Calculated properties

crystal  system  method  remark  core-level Hf 4f binding-energy shift (relative to the mean line inside the monoclinic HfO2 without the defect) [eV]  initial-state part of the Hf 4f shift (relative to the mean line inside the monoclinic HfO2 without the defect) [eV]  final-state (screening) part of the Hf 4f shift (relative to the mean line inside the monoclinic HfO2 without the defect) [eV]
m-HfO$_{2}$(001) on a-SiO$_{2}$  Hf atom (bonded to 6 O at 2.07 to 2.33 Å; 2.0 Å from the defect's centre; 1.4 Å into the monoclinic HfO2 from the interface) at an O vacancy (charge 0; 1.5 Å into the monoclinic HfO2 from the interface) in a stack  PBEsol ΔSCF on HSE06 geometries  atoms' shifts narrowly missed their lab check; one small model of the interface; the frozen core made Hf's shifts 21% too large in test molecules  0.33  0.77  -0.44